Calculated properties

DD-RSH-CAM predicts that an Au atom occupying a C lattice site in 4H-SiC (Wyckoff 2b site, 4-fold coordinated by Si, mean neighbour distance 1.88 Å) has an emission width at 300 K (hole capture at charge +1) of 0.35 eV.
hybrid DFT (HSE06) predicts that a H atom occupying a Se lattice site in GeAsSe in No. 52 (remark: a charge may not be stable; this method missed its lab check on levels) has an emission width at 300 K (electron capture at charge +1) of 0.46 eV.